Calculated properties

| Crystal | System | Method | Remark | Result |
|---|---|---|---|---|
| Kr + W system (two neutral atoms in free space) | Φ = V/V$_{C}$, with V$_{C}$ the bare-nucleus Coulomb repulsion, lowest electronic state found | scalar-relativistic r²SCAN | not checked against measurements | screening function φ(0.8 Å) 0.0116; screening function φ(0.9 Å) 0.00815; screening function φ(1 Å) 0.00579 |
| Kr + Ta system (two neutral atoms in free space) | Φ = V/V$_{C}$, with V$_{C}$ the bare-nucleus Coulomb repulsion, lowest electronic state found | scalar-relativistic r²SCAN | not checked against measurements | screening function φ(0.8 Å) 0.0115; screening function φ(0.9 Å) 0.00810; screening function φ(1 Å) 0.00577 |
| N + Si system (two neutral atoms in free space) | Φ = V/V$_{C}$, with V$_{C}$ the bare-nucleus Coulomb repulsion, lowest electronic state found | scalar-relativistic r²SCAN | not checked against measurements | screening function φ(0.1 Å) 0.530; screening function φ(0.125 Å) 0.466; screening function φ(0.2 Å) 0.334; screening function φ(0.25 Å) 0.273; screening function φ(0.3 Å) 0.221; screening function φ(0.35 Å) 0.178 |
| In + Xe system (two neutral atoms in free space) | Φ = V/V$_{C}$, with V$_{C}$ the bare-nucleus Coulomb repulsion, lowest electronic state found | scalar-relativistic r²SCAN | not checked against measurements | screening function φ(1.4 Å) 0.00230; screening function φ(1.5 Å) 0.00174; screening function φ(1.6 Å) 0.00132; screening function φ(1.8 Å) 0.000758; screening function φ(2 Å) 0.000435; screening function φ(2.2 Å) 0.000248 |
| Li + Ir system (two neutral atoms in free space) | Φ = V/V$_{C}$, with V$_{C}$ the bare-nucleus Coulomb repulsion, lowest electronic state found | scalar-relativistic r²SCAN | not checked against measurements; lacks spin-orbit coupling, which matters here | screening function φ(1.3 Å) 0.00232; screening function φ(1.4 Å) 0.00139; screening function φ(1.5 Å) 0.000708; screening function φ(1.6 Å) 0.000163; screening function φ(1.8 Å) -0.000729; screening function φ(2 Å) -0.00133 |
| Ba + Lu system (two neutral atoms in free space) | Φ = V/V$_{C}$, with V$_{C}$ the bare-nucleus Coulomb repulsion, lowest electronic state found | scalar-relativistic r²SCAN | not checked against measurements | screening function φ(2.6 Å) -1.23e-05; screening function φ(2.8 Å) -3.48e-05 |
| an isolated pair of neutral Re atoms | lowest electronic state found, the interaction energy over the bare nuclei's repulsion | scalar-relativistic r²SCAN | not checked against measurements | screening function φ(1 Å) 0.00341 |
| an isolated pair of neutral Xe and Au atoms | lowest electronic state found, the interaction energy over the bare nuclei's repulsion | scalar-relativistic r²SCAN | not checked against measurements | screening function φ(2.6 Å) 8.02e-07; screening function φ(2.8 Å) -5.13e-06 |
| H + P system (two neutral atoms in free space) | Φ = V/V$_{C}$, with V$_{C}$ the bare-nucleus Coulomb repulsion, lowest electronic state found | scalar-relativistic r²SCAN | not checked against measurements | screening function φ(0.05 Å) 0.726; screening function φ(0.07 Å) 0.654; screening function φ(0.1 Å) 0.564; screening function φ(0.125 Å) 0.499; screening function φ(0.15 Å) 0.442; screening function φ(0.2 Å) 0.354 |
| Pb + Bi system (two neutral atoms in free space) | Φ = V/V$_{C}$, with V$_{C}$ the bare-nucleus Coulomb repulsion, lowest electronic state found | scalar-relativistic r²SCAN | not checked against measurements; lacks spin-orbit coupling, which matters here | screening function φ(2 Å) 9.63e-05; screening function φ(2.2 Å) 1.25e-05; screening function φ(2.4 Å) -2.78e-05; screening function φ(2.6 Å) -4.88e-05 |
| Na + P system (two neutral atoms in free space) | Φ = V/V$_{C}$, with V$_{C}$ the bare-nucleus Coulomb repulsion, lowest electronic state found | scalar-relativistic r²SCAN | not checked against measurements | screening function φ(2.4 Å) -0.00121 |
| S + V system (two neutral atoms in free space) | Φ = V/V$_{C}$, with V$_{C}$ the bare-nucleus Coulomb repulsion, lowest electronic state found | scalar-relativistic r²SCAN | not checked against measurements; r2SCAN's free V atom has a configuration that isn't the lowest in CCSD(T) | screening function φ(1.4 Å) 0.00215; screening function φ(1.5 Å) 0.000879; screening function φ(1.6 Å) -7.49e-05; screening function φ(1.8 Å) -0.00125 |
| Hf + Au system (two neutral atoms in free space) | Φ = V/V$_{C}$, with V$_{C}$ the bare-nucleus Coulomb repulsion, lowest electronic state found | scalar-relativistic r²SCAN | not checked against measurements; lacks spin-orbit coupling, which matters here | screening function φ(1.8 Å) 0.000107; screening function φ(2 Å) -8.72e-06; screening function φ(2.2 Å) -6.67e-05 |
| Cu + Ga system (two neutral atoms in free space) | Φ = V/V$_{C}$, with V$_{C}$ the bare-nucleus Coulomb repulsion, lowest electronic state found | scalar-relativistic r²SCAN | not checked against measurements | screening function φ(1.2 Å) 0.00325; screening function φ(1.3 Å) 0.00213; screening function φ(1.4 Å) 0.00136; screening function φ(1.5 Å) 0.000807; screening function φ(1.6 Å) 0.000416; screening function φ(1.8 Å) -5.87e-05 |
| an isolated pair of neutral S and Fe atoms | lowest electronic state found, the interaction energy over the bare nuclei's repulsion | scalar-relativistic r²SCAN | not checked against measurements | screening function φ(0.5 Å) 0.0686; screening function φ(0.6 Å) 0.0477; screening function φ(0.7 Å) 0.0325; screening function φ(0.8 Å) 0.0210; screening function φ(0.9 Å) 0.0138; screening function φ(1 Å) 0.00931 |
| Cu + Pd system (two neutral atoms in free space) | Φ = V/V$_{C}$, with V$_{C}$ the bare-nucleus Coulomb repulsion, lowest electronic state found | scalar-relativistic r²SCAN | not checked against measurements | screening function φ(0.3 Å) 0.131; screening function φ(0.35 Å) 0.103; screening function φ(0.4 Å) 0.0816; screening function φ(0.45 Å) 0.0660; screening function φ(0.5 Å) 0.0534; screening function φ(0.6 Å) 0.0333 |